DFT results

## WMo (Cmmm), uniaxial [001] strain of +0.8%
PBEsol results
electronic density of states near the Fermi level (within about 0.2 eV): 0.551 states/eV per atom
average band velocity magnitude at EF: 7.606 10⁵ m/s

## AgCuAu (I4mm), P = 16 GPa
PBEsol results
electronic density of states near the Fermi level (within about 0.2 eV): 0.263 states/eV per atom
average band velocity magnitude at EF: 10.66 10⁵ m/s